DFT results

Compound  Symmetry  System  Functional  Remark  Result
4H-SiC  -  As atom occupying a Si lattice site complexed with F in an interstitial position (As(Si)–F(i)), ground-state configuration in each charge state  r²SCAN  the pair may not be bound; not checked against measurements  relaxation volume (charge +2, Fermi level at the valence band top) 12.5 Å³; relaxation volume (charge +2, Fermi level at the conduction band bottom) 13.2 Å³; slope of the formation energy with tensile biaxial strain in the (001) plane (charge +2, Fermi level at the valence band top) -191 meV/%; slope of the formation energy with tensile strain under uniaxial stress along [100] (charge +2, Fermi level at the valence band top, minimum over orientations) -78 meV/%; slope of the formation energy with tensile strain under uniaxial stress along [100] (charge +2, Fermi level at the valence band top, maximum over orientations) -74 meV/%
Si  No. 227  Ti_Si at the ESF on the (111) plane, q = 0  r²SCAN (VASP)  -  relaxation volume (far from the fault) 9.3 Å³
monoclinic HfO2  P21/c  interstitial Ni, in the lowest form on its migration path  r²SCAN  not checked against measurements  relaxation volume (charge 0) 5.3 Å³